Crystal	System	Method	Remark	top of the ALD temperature window over a 50 to 400 °C sweep [°C]
thermal ALD of rhodium films on Rh(211) from the β-diketonate precursor Rh(acac)(CO)2 with HCOOH as the second reactant	doses: 10 Pa for 2 s then 100 Pa for 10 s, with 5 s purges, acac: acetylacetonate	a mean-field microkinetic model on rev-vdW-DF2 (worse than guessing on published processes)	this model missed its lab check; every site acts as a step edge in the model; the precursor already loosens a ligand as it lands; the model has no sink for the precursor's carbon, so any that stays limits growth; no sign that the precursor is stable; the precursor may go on decomposing, so the real window may end far lower; the film may be impure	400
Ru(TMM)(p-cymene)/O3 thermal ALD process for Ru on Ru(0001)	doses: 10 Pa for 2 s then 100 Pa for 10 s, with 5 s purges, cymene: p-cymene, tmm: trimethylenemethane	a mean-field microkinetic model on r2SCAN+rVV10//rev-vdW-DF2 (worse than guessing on published processes)	this model missed its lab check; the model has no sink for the precursor's carbon, so any that stays limits growth; no sign that the precursor is stable	400